Crystal  Symmetry  Method  Remark  Result
chekhovichite (Bi₂Te₂O₅(TeO₃)₂)  -  r2SCAN  -  elastic constant (C46) 4.8 GPa
belovite-type NaSr₃Gd(PO₄)₃F  -  r2SCAN  -  elastic constant (C15) 6.3 GPa
Y₂IrGa  P2₁/m  r2SCAN  -  elastic constant (C44) 30.2 GPa; elastic constant (C55) 18.8 GPa; elastic constant (C66) 40.7 GPa; elastic constant (C15) -3.7 GPa; elastic constant (C25) 0.5 GPa; elastic constant (C35) -3.0 GPa
Hf₂ZrAl₂  P4/mbm  r2SCAN  -  elastic constant (C11) 214 GPa; elastic constant (C12) 62.9 GPa; elastic constant (C13) 86.3 GPa; elastic constant (C33) 169 GPa; elastic constant (C44) 106 GPa; elastic constant (C66) 82.0 GPa
Mn8Si2B3  Pmmn  r2SCAN  -  elastic constant (C44) 120 GPa; elastic constant (C55) 141 GPa; elastic constant (C66) 147 GPa
V₃W₃Mo  P-1  r2SCAN  -  elastic constant (C24) 9.8 GPa; elastic constant (C25) 20.1 GPa; elastic constant (C26) 4.0 GPa; elastic constant (C34) -9.4 GPa; elastic constant (C35) 6.3 GPa; elastic constant (C36) -2.5 GPa
Zr4NiSi4  C2/m  r2SCAN  -  elastic constant (C46) -7.4 GPa
LaMg6Zn6  Immm  r2SCAN  -  elastic constant (C44) 41.3 GPa; elastic constant (C55) 46.9 GPa; elastic constant (C66) 42.7 GPa
Al2SiTe  I-42d  r2SCAN+rVV10  -  elastic constant (C11) 89.0 GPa; elastic constant (C12) 44.8 GPa; elastic constant (C13) 44.3 GPa; elastic constant (C33) 93.2 GPa; elastic constant (C44) 41.3 GPa; elastic constant (C66) 41.9 GPa
BaSeF6  R-3m  r2SCAN  elastically unstable  elastic constant (C11) 79.6 GPa; elastic constant (C12) 33.3 GPa; elastic constant (C13) 26.1 GPa; elastic constant (C33) 73.5 GPa; elastic constant (C44) -1.7 GPa; elastic constant (C14) -5.3 GPa
FeV₂Se₄  Cm  r2SCAN  -  elastic constant (C46) 4.3 GPa
Ba₂Te₂S₅  P-1  r2SCAN+rVV10  -  elastic constant (C24) 8.5 GPa; elastic constant (C25) -2.6 GPa; elastic constant (C26) 1.5 GPa; elastic constant (C34) 8.4 GPa; elastic constant (C35) -2.5 GPa; elastic constant (C36) 0.1 GPa